Compound; Symmetry; System; Functional; Bader charge of the Cd atom (defect charge 0) [e]
ordered GeSe0.25S0.75; #2; Cd_{Ge}, an ordered alloy, on the 2i site with 3 S neighbours at a mean 2.44 Å; r2SCAN+rVV10; 0.91